P2Se in P21/m, +1.5% biaxial strain in the (001) plane, other dimensions held by revM11 -> calculated direct band gap 4.493 eV
orthorhombic In4GaAsSb4 in Imm2, 3 GPa by PBE0 -> calculated direct band gap 1.047 eV
cubic SrHfF6 in Fm-3m by PBEsol0+SOC -> calculated direct band gap 10.13 eV
rhombohedral Na2InSbI6 in R3 by DD-PBE0 -> calculated direct band gap 2.221 eV